According to DFT-r2SCAN, Al substituting for W at the coincidence interface of tetragonal WSi2(110) with Si-terminated 3C-SiC(111) (substituting on the most compressed W site, one solute atom per 0.71 nm², matched at 4:9 surface cells, rotated by 0.2°, SiC strained by -1.7% and -2.5%) (remark: not checked against measurements; an idealized interface, with no sites tried inside the SiC) has a segregation energy E_seg (zero: solute substituting in bulk WSi₂, negative: bound) of -0.98 eV.

According to RPBE ΔSCF on r²SCAN+rVV10 geometries, a Si atom (in C3H9Si; bonded to 3 C, and to Pd of the surface) of reacted SiHMe3 (split into C3H9Si (on Pd) and H (on Pd)) on bare Pd(111) (coverage 0.95 per nm²) (remark: not checked against measurements; other products may be lower) has a core-level Si 2p3/2 binding-energy shift (relative to Si bonded to H and 3 C in gaseous SiHMe3, after adding the adsorbate-free surface's work function) of -1.65 eV.

According to r²SCAN on r²SCAN+rVV10 geometries, a surface O atom (bonded to O and 2 Hf; level with the adsorbate-free surface's top heavy atom; one of 2 alike) beside reacted F2 (split into 2 × F (on Hf)) on bare m-HfO₂(001) surface (coverage 0.95 per nm²) (remark: the surface is metastable, as it has a lower form; other products may be lower) has a Bader effective charge of oxygen in the ground state of -0.69 e and a range of initial-state O 1s core-level shifts among like atoms (max − min) of 0.07 eV.

According to B2GP-PLYP-D3(BJ)//ωB97X-D3(BJ), the gas-phase ion-pair formation e⁻ + As(NEtMe)2(OH) → As(NEtMe)2⁺ + OH⁻ + e⁻ (remark: not checked against measurements) has a thermodynamic threshold energy at 0 K of 7.47 eV.

According to r²SCAN+rVV10, the ligand transfer F* + TiCl4 → Cl* + TiFCl3, which hands Cl to a top Hf atom (originally bonded to 6 F) on amorphous-state HfF₄ (1.39 nm² cell) (remark: not checked against measurements; one site of one small amorphous model) has an E_ads before reaction (negative = bound) of -0.92 eV, a reaction energy ΔE = E(separated products) − E(separated reactants) of -0.03 eV, a ΔE from separated reactants to adsorbed products, prior to desorption of -0.82 eV and a desorption energy of the gaseous reaction product of 0.79 eV.

According to DFT-HSE06, the (Au_Si + Sb_Si) complex in diamond cubic silicon (charge 0, spin 1, about C3v symmetry, nucleus: Si with 3 Si at 2.33 to 2.35 Å and 1 Sb at 2.53 Å, 4.17 Å from the atom with the most spin, mean of 3 alike) (remark: the ground state is unsure) has a local spin population from Voronoi analysis of 0.016 electrons and a p contribution to the site's PAW-sphere spin magnetisation of 0.007 electrons.

According to binary-encounter-Bethe (BEB) theory on G0W0 levels//ωB97X-D3(BJ), gaseous Sn(NHMe)4 (name: tetrakis(methylamido)tin) (remark: this method missed its lab check) has a total electron-impact ionization cross section at the peak of 27.4 Å².

According to HSE06 on r²SCAN geometries, an In atom (bonded to 5 O; 2.61 Å from the defect) at interstitial H (charge +1; as a hydroxyl; nearest metals In at 2.6 Å, In at 2.7 Å, In at 2.7 Å, Zn at 2.8 Å and In at 2.9 Å) in amorphous In-Zn oxide (In:Zn = 2:1) (remark: such values missed their lab check, which had only other elements; a learned potential made the glass; includes a lasting rearrangement of the glass) has a ¹¹⁵In NQCC (C_Q) of 156 MHz.

According to DFT-HSE06, O on P's site next to Zn on Ga's site in zinc-blende GaP in F-43m (in its lowest form at each charge) (remark: the pair may not be bound; not checked against measurements) has a trace of the relaxation volume tensor for q = -2, EF at the VBM of -13.9 Å3, a ΔV_rel (q = -2, EF = EC) of -7.6 Å3, a lowest (most negative or least positive) strain derivative of the formation energy among defect orientations, (001) biaxial tension, charge state -2, Fermi level at the valence band maximum of 35 meV/%, a maximum dE_f/dε over defect orientations for biaxial tensile strain in the (001) plane, q = -2, EF at the VBM of 171 meV/%, a minimum ∂E_form/∂ε over orientations, uniaxial tension along [110] with lateral relaxation, charge state -2, Fermi level at Ev of -49 meV/% and a max. dE_f/dε over orientations (uniaxial stress ∥ [110], tensile ε > 0, q = -2, EF = E_VBM) of 86 meV/%.

At the HSE06 on r²SCAN geometries level, a Zn atom (bonded to 4 O; 3.62 Å from the defect) at interstitial H (charge -1; as a hydroxyl; nearest metals Zn at 2.3 Å, Zn at 2.3 Å, Ga at 2.4 Å, Zn at 2.4 Å and Zn at 2.6 Å) in amorphous Ga-Zn-O with Ga:Zn = 1:5 (remark: such values missed their lab check; a learned potential made the glass; it may ionize in a larger cell; metals trap two of the electrons, and in HSE06 such forms are almost never as stable as charge +1) shows a ⁶⁷Zn NQCC (C_Q) of 23.8 MHz.

At the DFT-HSE06 level, the (Ga_Zr + N_O) complex in monoclinic zirconium dioxide (charge -1, spin 1/2, on the O site with 3 Zr at a mean 2.09 Å, about C1 symmetry, nucleus: O with 3 Zr at 2.04 to 2.17 Å, 2.96 Å from the atom with the most spin) (remark: this charge is never the stable one) shows an isotropic ¹⁷O HFCC of -5.22 MHz, a uniaxial hyperfine constant b of the oxygen-17 nucleus (A∥ = a + 2b) of -3.61 MHz, a ¹⁷O quadrupole coupling constant of -0.62 MHz, a quadrupolar asymmetry parameter ηQ of 0.48, a local spin population from Voronoi analysis of 0.022 electrons and a Ns↑ − Ns↓ in the atom's PAW sphere of 0.001 electrons.

According to a mean-field microkinetic model on rev-vdW-DF2 (worse than guessing on published processes), thermal ALD of TiSi2 on Si-terminated C49-TiSi2(021) (axes a < c < b) from TiCpCl3, then SiH4, then H2 (doses: 10 Pa for 2 s then 100 Pa for 10 s then 100 Pa for 10 s, with 5 s purges) (remark: this model missed its lab check; the model has no sink for the precursor's carbon, so any that stays limits growth; some by-products' volatility is assumed; no growth of TiSi2, with solid SiC favoured; that may be false, as this functional puts deposition too far uphill) has a net Si atom uptake per ALD cycle at 400 °C of 0.13 atoms/nm² and a net Ti atom uptake per ALD cycle at 400 °C of 0.065 atoms/nm².

According to r²SCAN+rVV10, the ligand transfer F* + AlCl(CH3)2 → CH3* + AlFCl(CH3), which hands CH3 to a top Sc atom (originally bonded to 5 F; already with 2 CH3 in place of as many F) on ScF3(100) at its fivefold site (1.62 nm² cell) (remark: other bonds change too; the product has a lower form) has a zero-point energy correction to the reaction energy, from separated reactants to separated products of -0.01 eV.

According to PBE0-D3(BJ)//ωB97X-D3(BJ) (ωB97X-V for some structures), the reactant adduct in the vapor-phase ligand-exchange step WHBr₄ + BH₃ → WH₂Br₃ + BH₂Br (doublet) (remark: not checked against measurements; strong spin-orbit coupling is left out) has an enthalpy change from the free reactants at 298 K of -112.9 kJ mol⁻¹.

According to DFT-r2SCAN, an O atom (bonded to 3 In at 2.08 to 2.15 Å) in a-InGaZnO (In:Ga:Zn = 3:2:1) (defect-free, quenched sample 6) (remark: such values missed their lab check; a learned potential made the glass) has a ¹⁷O quadrupolar coupling constant C_Q of 5.03 MHz and a ηQ of 0.34.

At the DD-PBE0 on HSE06 geometries level, Mo on Ti's site in rutile TiO2 in P42/mnm (charge 0, spin 1, about C2h symmetry, nucleus: Ti with 6 O at 1.93 to 2.00 Å, 3.59 Å from the atom with the most spin, mean of 2 alike) (remark: not checked against measurements) shows a ⁴⁷Ti QCC of -17.1 MHz.

According to r²SCAN with a full core hole, an O atom (neighbours Ga at 1.81 Å (which has 4 O), Zn at 2.00 Å (4 O), In at 2.22 Å (6 O)) in a-InGaZnO (In:Ga:Zn = 3:1:2) (defect-free, quenched sample 5, 1 eV broadening, energy scale calibrated to ZnO's measured peak) (remark: not checked against measurements; a learned potential made the glass) has an absolute height of the 1st of 4 peaks in the oxygen K-edge absorption spectrum of 0.87 Mb, a peak absorption cross section at the oxygen K edge (2nd peak out of 4) of 0.87 Mb, a σ_abs at the 3rd of 4 O K-edge peaks of 0.78 Mb and an O K-edge XAS peak cross-section (peak 4 of 4) of 0.53 Mb.

At the DD-r²SCAN level, the point defect Fe_Si in sinoite (disilicon dinitride oxide) (net spin 5 μB at charge -1 and 4 μB at charge -2) (remark: such values missed their lab check) shows an E_rel (q = -1, from the q = -2 geometry) of 0.85 eV, a Huang–Rhys factor in charge state -1, starting from the geometry of charge state -2 of 14, an effective phonon energy ħΩ in charge state -1, along the -1/-2 configuration coordinate of 49 meV, an E_rel (q = -2, from the q = -1 geometry) of 0.81 eV, a Huang–Rhys factor in charge state -2, starting from the geometry of charge state -1 of 14 and an effective phonon energy ħΩ in charge state -2, along the -1/-2 configuration coordinate of 46 meV.

According to optB86b-vdW on r²SCAN geometries, potassium diffusion via vacancies in hexagonal molybdenum monocarbide in P6̄m2, hexagonal (on Mo's site, paired with a vacancy of Mo, rich limits set by the pure elements or spontaneous vacancies, ignoring other compounds) (remark: the same calculation in r2SCAN missed its lab check; diffusion in real samples may be far faster) has an activation energy of diffusion with equilibrium vacancies, Mo-rich of 7.58 eV and an activation energy of diffusion with equilibrium vacancies, C-rich of 7.13 eV.

According to r²SCAN+rVV10, the band of the symmetric C-H stretch of CH3 bonded to N (4 modes per cell) at the reacting site after the step Hf-O-H* + SiH(NMe2)3 → Hf-O-SiH(NMe2)2* + HNMe2 (earlier: HfCl4 binds at O-H and loses Cl as HCl, then H2O replaces the grafted group's Cl with OH, releasing HCl (three times)) on α-cristobalite SiO₂(101) surface with 4.9 single silanol groups per nm² (1.6 nm² cell) (remark: such values missed their lab check in r2SCAN+rVV10; the product may have lower forms) has an intensity-weighted band centre (harmonic) of 2973 cm⁻¹, an anharmonicity-corrected wavenumber (Morse model) of 2843 cm⁻¹ and a harmonic wavenumber ν̃ of the deuterated analogue (D instead of H) of 2137 cm⁻¹.

According to DD-RSH-CAM, the point defect Te_P in c-boron phosphide (remark: a further charge may be stable; this method missed its lab check) has an upper limit of the stable charge-state range of 1 e and a lowest charge state that is stable of 0.00 e.

According to optB86b-vdW on r²SCAN geometries, zirconium diffusion via vacancies in trigonal tungsten semicarbide in P3̄1m, trigonal (on W's site, paired with a vacancy of W) (remark: not checked against measurements) has a binding energy of the solute–vacancy pair (positive values mean binding) of 0.08 eV.

At the harmonic transition-state theory on optB88-vdW//rev-vdW-DF2 level, CHC(O)O* → CO₂* + CH* on Pt(111) (remark: the same calculation in rev-vdW-DF2 missed its lab check on barriers) shows a log10 of the forward rate coefficient in s⁻¹ at 200 °C of 6.5, a log10 of the forward rate coefficient in s⁻¹ at 300 °C of 7.8, a log10 of the forward rate coefficient in s⁻¹ at 400 °C of 8.7 and a base-10 logarithm of the per-site reverse rate constant in s⁻¹ at 300 °C and unit coverages of -4.6.

At the HISS level, near-interfacial oxygen vacancy in the Al₂SiO₅/GaN(0001) system (0.8 Å into the amorphous Al2SiO5 from interface 1, the Ga face, (0001), of GaN against Al2SiO5) (remark: one site in one model; the same calculation in HSE06 missed its lab check) shows a +1/0 CTL relative to the GaN VBM of 3.28 eV.

At the RPBE ΔSCF on r²SCAN+rVV10 geometries level, a C atom (in C4H12N2Ti; bonded to 3 H and N; C-N 1.46 Å; one of 3 alike) of the adsorbed product of the step Ti(NMe2)3* → Ti(NMe2)2* + NMe2* (earlier: Ti(NMe2)4 dissociates at its bond to NMe2) on bare Mo(110) (coverage 0.89 per nm²) (remark: not checked against measurements; the product may have lower forms) shows a core-level C 1s binding-energy shift (relative to C bonded to 3 H and N in gaseous Ti(NMe2)4, a mean over 8 such atoms, after adding the adsorbate-free surface's work function) of -0.81 eV.

According to G0W0@ωB97X-D3(BJ)//ωB97X-D3(BJ), gaseous Te(NHMe)(NEtMe) (name: (ethylmethylamido)(methylamido)tellurium) has a binding energy of the occupied level numbered 1 from the HOMO, degenerate sets counted once of 7.9 eV.

According to rev-vdW-DF2//r²SCAN+rVV10, the etch step (*Ge)SiCl3 + HF(g) + H2O(g) → *GeH + H2O(g) + SiCl3F(g) (HF breaking the last Si-Ge back bond, with H2O as the proton's relay) on hydrogen-terminated germanium (111) with one Ge-H bond per top-layer atom (1.25 nm² cell) (remark: not checked against measurements) has a coadsorption energy E_coads of both reactant molecules (negative = bound) of -0.76 eV, a reaction energy ΔEr (free reactants → free products) of -0.65 eV, a reaction energy before product desorption (relative to isolated reactants) of -1.05 eV and a combined desorption energy of the two volatile products of 0.40 eV.

According to ωB97M-V/SMD//B3LYP-D4, the reaction H₃PO₄ + Ti(OH)(OSiH₃)₃ → Ti(OH)(OSiH₃)₂(OP(O)(OH)₂) + SiH₃(OH) in aqueous solution (undissociated molecules at 1 mol/L in pure water, no explicit solvent) (remark: checked against only a few measurements) has a free energy of reaction ΔGr (T = 25 °C) of 6.8 kJ mol⁻¹ and a change in electronic energy on reaction of -10.1 kJ mol⁻¹.

According to rev-vdW-DF2, the reaction Co(Me-amd)2(g) + 7/4 SiH(CH3)3(g) → Co(s) + 7/4 Si(CH3)3(N(C(CH3)(NCH3))(CH3))(g) + 1/4 N2(g) + CH4(g) (Me-amd: N,N'-dimethylacetamidinate) (remark: this method missed its lab check, putting depositions too far uphill) has an electronic energy of reaction of -2.77 eV, a ΔrG at 200 °C, pi = 1 bar for every gas of -2.65 eV, a ΔrG at 300 °C, pi = 1 bar for every gas of -2.64 eV and a ΔrG at 400 °C, pi = 1 bar for every gas of -2.64 eV.

According to HISS, gallium vacancy near the heterointerface of pseudomorphic Al₀.₂₅Ga₀.₇₅N grown on GaN(0001) (4.2 Å into the GaN from interface 2, the N face, (000-1), of GaN against Al0.25Ga0.75N, at a site bonded to 4 N, Fermi level at the VBM of GaN, against α-Ga) (remark: one site in one model; the defect moves or rebonds away from this site; includes a wider rearrangement of the stack; a hybrid's energy for a metal is a doubtful reference; not checked against measurements) has a formation energy of the defect with charge q = +3 of 4.86 eV.

At the rev-vdW-DF2 level, Ru(PhEt)(chd) adsorbed on Ru(10-15) precovered with 5.9 O per nm² (1.69 nm² cell, PhEt: ethylbenzene, chd: 1,3-cyclohexadiene) (remark: a bond is so stretched that an adsorbate may be little more than its pieces; the layer rearranges into a higher form than its reference, and a lower one may exist; the search may have missed a lower arrangement of the layer) shows a shortest ruthenium-ruthenium bond from adsorbate to surface of 2.54 Å, a minimum adsorbate–surface C–Ru distance of 2.16 Å, a longest intra-adsorbate C-C bond length of 1.54 Å, a d(Ru–H) in the adsorbate of 1.96 Å and a d(Ru–C) in the adsorbate of 2.16 Å.

At the PBE0-D3(BJ)/SMD//B3LYP-D4 with no outer waters level, the substitution equilibrium [Cr(H₂O)₆]³⁺ + Br⁻ ⇄ [CrBr(H₂O)₅]²⁺ + H₂O in aqueous medium (remark: the same calculation in ωB97M-V/SMD missed its lab check; the method's mean absolute error on like measurements is 10.0 log units) shows a lg K for complex formation at 25 °C of 9.1.